DFT results

Within HSE06, AgMg2AlS4 (space group Pmn21, orthorhombic) is found to have a calculated Eg^dir of 3.91 eV.

chalcopyrite LiInSe2 (space group I-42d, tetragonal) was studied in HSE06, where its calculated Eg^dir equals 2.60 eV. In experiments on LiInSe2 (Pna21), the band gap is 2.85 eV.

AgAl3As2Te2 (space group P-4m2, tetragonal) was studied in HSE06, where its calculated Eg^dir equals 1.66 eV.

Within HSE06, Cd3Se2S (space group Cc, monoclinic) is found to have a calculated Eg^dir of 1.65 eV and a calculated fundamental gap including spin–orbit effects of 1.55 eV.